DFT results

With r2SCAN+rVV10, we obtain for a free-standing (101) film of 4 cation layers cut from polar orthorhombic (Pca21) HfO2 (polar axis c, with 3 H2O taken up on each face and 1 × (H⁺ taken off on the positive face and H⁺ added on the negative face) per 36 Å² cell) (remark: not checked against measurements; sensitive to the arrangement of H; the k-mesh can miss a band edge) an ionization potential of the positively poled surface of 6.87 eV, an IP on the negative side of the polarization of 5.72 eV, an electron affinity (positive polarization face) of 2.06 eV, a P− surface electron affinity of 0.91 eV and a theoretical E$_{gap}$ (counting any surface states) of 4.8 eV. Calculations on a slab model of the orthorhombic Pca21 ZrO$_2$ (011) surface (free-standing, 8 cation layers) (P$_s$ along c, 1 × (NH$_2$⁻ on the + face, H⁺ on the − face) adsorbed per cell of area 38 Å²) with r2SCAN+rVV10 (remark: not checked against measurements; sensitive to the arrangement of H; the k-mesh can miss a band edge) yield an ionization potential of the positively poled surface of 5.83 eV, an IP on the negative side of the polarization of 4.98 eV, an electron affinity (positive polarization face) of 2.81 eV, a P− surface electron affinity of 1.96 eV and a theoretical E$_{gap}$ (counting any surface states) of 3.0 eV. Calculations on an unsupported 6-cation-layer Hf$_{0.5}$Zr$_{0.5}$O$_2$ (101) slab cleaved from the tetragonal P42/nmc phase (indexed on a 3.6 × 3.6 × 5.2 Å cell, Hf and Zr in alternate planes, bare, doped with 1 Ge for Hf per 45 Å² cell, dopants in the second cation layer) with one-shot HSE06 on r2SCAN+rVV10 orbitals and geometries (remark: not checked against measurements; the k-mesh can miss a band edge) yield an E$_{vac}$ − E$_{VBM}$ at the surface closest to the dopants of 7.97 eV, an ionization potential on the side away from the dopants of 7.89 eV, a dopant-side electron affinity of 2.39 eV, an electron affinity E$_{ea}$ of the film face away from the dopants of 2.31 eV and a theoretical E$_{gap}$ (counting any surface states) of 5.6 eV. With one-shot HSE06 on r2SCAN+rVV10 orbitals and geometries, we obtain for a free-standing (101) film of 5 cation layers cut from tetragonal (P42/nmc) Hf0.5Zr0.5O2 (indexed on a 3.6 × 3.6 × 5.2 Å cell, Hf and Zr in alternate planes, with 4 × (O added as a peroxide) on each face per 45 Å² cell) (remark: not checked against measurements; it may have no barrier to the lower form; only metastable; the k-mesh can miss a band edge) an ionization energy (IE) on the side with the higher vacuum energy of 8.55 eV, an ionization potential (IP) at the face with the lower vacuum level of 8.09 eV, a higher-vacuum-level-side electron affinity of 4.03 eV, a depth of the conduction band minimum below the lower of the two surface vacuum levels of 3.57 eV and a theoretical E$_{gap}$ (counting any surface states) of 4.5 eV. Calculations on a substrate-free alpha-Ga$_2$O$_3$ film (R$\bar{3}$c corundum) with (11$\bar{2}$0) orientation and 6 layers of cations (Miller indices referred to a 5.0 × 5.0 × 13.4 Å cell, 2 HF adsorbed per 39 Å² surface cell on each side) with r2SCAN+rVV10 (remark: not checked against measurements; sensitive to the arrangement of H; the k-mesh can miss a band edge) yield an ionization energy averaged over both surfaces of 8.04 eV, an average electron affinity (EA) of the top and bottom surfaces of 4.53 eV and a theoretical E$_{gap}$ (counting any surface states) of 3.5 eV. With one-shot HSE06 on r2SCAN+rVV10 orbitals and geometries, we obtain for a free-standing (100) film of 4 cation layers cut from body-centred tetragonal (P42/mnm) GaN (hkl relative to a 5.5 Å × 5.5 Å × 3.2 Å cell, unpassivated) (remark: not checked against measurements; the k-mesh can miss a band edge) an ionization energy averaged over both surfaces of 6.37 eV, an average electron affinity (EA) of the top and bottom surfaces of 3.25 eV and a theoretical E$_{gap}$ (counting any surface states) of 3.1 eV. Calculations on a free-standing (10-10) film of 3 cation layers cut from hexagonal (P-3m1) La2O3 (indexed on a 3.9 × 3.9 × 6.1 Å cell, bare) with HSE06 on r2SCAN+rVV10 geometries (remark: not checked against measurements; the k-mesh can miss a band edge) yield an ionization energy averaged over both surfaces of 5.61 eV, an average electron affinity (EA) of the top and bottom surfaces of 1.56 eV and a theoretical E$_{gap}$ (counting any surface states) of 4.0 eV. Calculations on a free-standing (100) film of 4 cation layers cut from rock salt (Fm-3m) AlN (bare) with one-shot HSE06 on r2SCAN+rVV10 orbitals and geometries (remark: not checked against measurements; the k-mesh can miss a band edge) yield an ionization energy averaged over both surfaces of 5.57 eV, an average electron affinity (EA) of the top and bottom surfaces of 1.15 eV and a theoretical E$_{gap}$ (counting any surface states) of 4.4 eV. With one-shot HSE06 on r2SCAN+rVV10 orbitals and geometries, we obtain for a free-standing (01-12) film of 8 cation layers cut from α (corundum, R-3c) Al2O3 (indexed on a 4.8 × 4.8 × 13.0 Å cell, with 1 HF taken up on each face per 24 Å² cell) (remark: this method missed its lab check; sensitive to the arrangement of H; the k-mesh can miss a band edge) a bulk-referenced ionization potential (average of the two surfaces) of 9.51 eV.